When LaAu2Ge2 (lanthanum gold germanide) (I4/mmm) is calculated with WC, the ΔH_f is -0.66 eV atom⁻¹.